Calculated properties

Crystal	Case	Functional	Remark	Result
a-InGaZnO₄ (low density, 5.53 g/cc)	O atom (bonded to 3 In; 3.22 Å from the defect) at an O vacancy (charge 0; the missing O was bonded to 3 In and 1 Ga; nearest metals In at 1.5 Å, Ga at 1.8 Å, In at 2.6 Å, In at 2.7 Å and Ga at 3.2 Å)	DFT-r2SCAN	not checked against measurements; a learned potential made the glass; includes a lasting rearrangement of the glass; with the core hole its sign may differ	initial-state chemical shift of the O 1s binding energy from its mean in the defect-free film -0.37 eV; defect-induced initial-state shift in the O 1s binding energy of the same atom 0.04 eV
H interstitial in amorphous In-Ga-Zn-O (In:Ga:Zn = 1:3:6)	154-atom supercell, sample 4, EF at the CBM, referenced to ½H₂	HSE06 (relaxed in HSE06)	a learned potential made the glass; not checked against measurements	site-minimum formation energy, charge +1 -0.68 eV; defect formation energy at the lowest-energy site (q = -1, only the hydride counted for q = -1) -0.38 eV
intact N₂ molecule in the interstitial space of amorphous In–Ga–Zn oxide (In/Ga/Zn = 1/3/2)	next to a void, where at charge 0 it settles as molecular N₂, both N atoms lacking metal bonds, Fermi level at the bottom of the conduction band, N₂ gas as the reference state	DFT-HSE06	a learned potential made the glass; not checked against measurements; without dispersion; one site in one model	defect formation energy E^f[X^q] for q = 0 1.14 eV
m-ZrO₂	O vacancy, at the O site with 4 Zr neighbors (average distance 2.21 Å), spin moment 1 μB in the +1 charge state and 0 μB in the 0 charge state, with the +1 charge state in a metastable structure	HISS	the host also self-traps holes; such values missed their lab check	full width at half maximum of the emission band at 0 K for hole capture at charge 0 0.52 eV
electron-induced heterolytic cleavage AlH(OSiH₃) → Al(OSiH₃)⁺ + H⁻ in the gas phase	-	r2SCAN-D4//ωB97X-D3(BJ)	not checked against measurements	reaction threshold energy from thermochemistry at 0 K 9.66 eV
hexagonal BN	C in an interstitial position	DFT-HSE06	a lower state may be missing; this method missed its lab check on levels	no-phonon line energy for electron trapping by the defect in charge state 0 3.29 eV; lattice relaxation energy for electron capture by the 0 charge state 0.56 eV; mean phonon energy Eph for capture of an electron by the 0 charge state 133 meV; S (Huang–Rhys, lower bound) for e⁻ capture at q = 0 4.2; classical electron capture barrier ΔEb (initial charge 0) 3.31 eV; luminescence band maximum for radiative capture of an electron by the defect with charge 0 2.73 eV
clean RuAl(110) slab	surface Ru atom (bonded to 6 Al and 4 Ru, and to O and N of the adsorbate; 0.1 Å above the adsorbate-free surface's top heavy atom) beside intact adsorbed Co(CO)3(NO), at a coverage of 1.00/nm²	RPBE ΔSCF on r2SCAN+rVV10 geometries	its lab check passed, but had no case like this; at best metastable, as a reacted form is lower	Ru 3d5/2 CLS relative to the substrate component 0.43 eV
a regular C-C bond with added 2 F near the interface of SiO2 on the polar faces of 4H-SiC (model 4)	1.1 Å into the 4H-SiC from interface 1, the Si face, (0001), of 4H-SiC against SiO2	HISS	one site in one model; the defect moves or rebonds away from this site; not checked against measurements	ΔE_pass (molecular F₂ reference, EF at 4H-SiC midgap, negative if exothermic) -3.46 eV; passivation reaction energy (negative if exothermic) from 2 HF, releasing H2 (Fermi level at mid-gap of 4H-SiC) 2.62 eV
one Mo atom on free-standing monolayer 1H-MoS2 with Nb in place of one Mo	at the energy maximum along the penetration reaction coordinate	r2SCAN+rVV10	-	shortest Mo-Nb distance 3.13 Å; E_def(sheet) 7.33 eV
clean cobalt (0001) surface	bis(ethylcyclopentadienyl)ruthenium adsorbed, 0.84 nm² slab cell, gas phase at 10 Pa	transition-state theory on rev-vdW-DF2//r2SCAN+rVV10	this method missed its lab check on desorption; a lower, reacted state exists; crowded by its periodic images	lg θeq for molecular adsorption at 250 °C, with no reactions considered -3.8
the gas-phase dissociation In(NMe2)3 → In(NMe2)2 + NMe2	-	ωB97M-V//ωB97X-D3(BJ)	not checked against measurements	dissociation energy at 0 K 2.37 eV
c-BP	Be incorporated on the B sublattice, defects of charge -1 at 1×10²⁰ cm⁻³, 300 K, single-mode relaxation time approximation, no scattering by free electrons or holes	PBEsol (partly with r2SCAN force constants) + T-matrix and Boltzmann transport	the same calculation in r2SCAN missed its lab check on dopants that give free carriers	ν at 50% cumulative κL 4.5 THz; cutoff phonon mean free path for 50% accumulation of κ_lat 770 nm